compound; symmetry; system; functional; density of states within about 0.2 eV of the Fermi level [states/eV per atom]
LaY4; R-3m, rhombohedral; (0001)-oriented surface, t_film = 14.4 Å; DFT-PBEsol; 1.699